Simulation summary

Cu4Hg2ISn2Te7 [Cm], dopants far apart by r²SCAN => defect–defect interaction energy (negative if attractive) -0.157 eV